Calculated properties

InGaZnO4 (amorphous, quench rate = 3 K/ps), Ga atom (bonded to 4 O at 1.84 to 1.90 Å), undefected host, quenched structure no. 5 | r2SCAN with semicore states (remark: such values missed their lab check; a learned potential made the glass) | quadrupole coupling C_Q of ⁷¹Ga: 19.4 MHz